Computed values

formula & space group & method & arithmetic mean of the Voigt and Reuss shear moduli [GPa] & E$_{Hill}$ [GPa] & elastic stiffness c11 [GPa] & elastic stiffness c12 [GPa] & elastic stiffness c44 [GPa] & Poisson's ratio (Hill) \\
\hline
Mg$_{2}$Pd & Fm$\bar{3}$m & EAM (force field) & 5.96 & 17.14 & 55.38 & 41.44 & 5.36 & 0.438 \\